{"formula": "AlB3N4", "sg": "Pmm2", "case": "under an applied pressure of 4.5 GPa", "xc": "rev-vdW-DF2", "longest distance from B to its first shell of neighbours [Å]": 1.495, "change in volume [%]": -8.219}